Simulation summary

Mn$_2$GeSe$_4$ [P$\bar{4}$2m] | DFT (r2SCAN) | current spin polarization along the optimal direction: 0.0 % | maximum altermagnetic splitting ΔE$_{max}$: 0.00 eV | average altermagnetic (AM) splitting of opposite-spin bands: 0.000 eV | stabilization energy of the best altermagnetic state over the best non-altermagnetic state: -5.2 meV per magnetic atom
CoNiBa$_2$O$_5$ [I4$_1$md] | DFT (r2SCAN) | current spin polarization along the optimal direction: 0.0 % | maximum altermagnetic splitting ΔE$_{max}$: 0.00 eV | average altermagnetic (AM) splitting of opposite-spin bands: 0.000 eV | stabilization energy of the best altermagnetic state over the best non-altermagnetic state: -1.5 meV per magnetic atom
Ru$_2$Sr$_2$O$_7$ [Fd$\bar{3}$m] | DFT (r2SCAN) | current spin polarization along the optimal direction: 0.0 % | maximum altermagnetic splitting ΔE$_{max}$: 0.00 eV | average altermagnetic (AM) splitting of opposite-spin bands: 0.000 eV | stabilization energy of the best altermagnetic state over the best non-altermagnetic state: 0.0 meV per magnetic atom
VMn$_3$PN$_5$ [P2$_1$] | DFT (r2SCAN) | current spin polarization along the optimal direction: 0.0 % | maximum altermagnetic splitting ΔE$_{max}$: 0.00 eV | average altermagnetic (AM) splitting of opposite-spin bands: 0.000 eV | stabilization energy of the best altermagnetic state over the best non-altermagnetic state: -31.0 meV per magnetic atom
V$_2$RaH$_6$ [Fd$\bar{3}$m] | DFT (r2SCAN) | current spin polarization along the optimal direction: 0.0 % | maximum altermagnetic splitting ΔE$_{max}$: 0.00 eV | average altermagnetic (AM) splitting of opposite-spin bands: 0.000 eV | stabilization energy of the best altermagnetic state over the best non-altermagnetic state: 0.0 meV per magnetic atom
MnLiN$_2$ [Pna2$_1$] | DFT (r2SCAN) | current spin polarization along the optimal direction: 0.0 % | maximum altermagnetic splitting ΔE$_{max}$: 0.00 eV | average altermagnetic (AM) splitting of opposite-spin bands: 0.000 eV | stabilization energy of the best altermagnetic state over the best non-altermagnetic state: -13.1 meV per magnetic atom
FeCH3PO3·H2O [Pc] | r²SCAN+rVV10 | current spin polarization along the optimal direction: 0.0 % | maximum altermagnetic splitting ΔE$_{max}$: 0.00 eV | average altermagnetic (AM) splitting of opposite-spin bands: 0.000 eV | stabilization energy of the best altermagnetic state over the best non-altermagnetic state: -1.5 meV per magnetic atom
TaCrO$_4$ [I4$_1$md] | r²SCAN+U | current spin polarization along the optimal direction: 0.0 % | maximum altermagnetic splitting ΔE$_{max}$: 0.00 eV | average altermagnetic (AM) splitting of opposite-spin bands: 0.000 eV | stabilization energy of the best altermagnetic state over the best non-altermagnetic state: -9.4 meV per magnetic atom